RPBE//rev-vdW-DF2 gives an adlayer of acac on Si-terminated CoSi2(111) (1.49 nm² cell, acac: acetylacetonate) (remark: not checked against measurements; the surface itself rearranges; the thin slab's top layer has slid) a mean formation energy per adsorbate (4.7 per nm², against CH4(g), H2O(g) and H2(g)) of 7.11 eV and a mean formation energy per adsorbate (5.4 per nm², against CH4(g), H2O(g) and H2(g)) of 7.40 eV.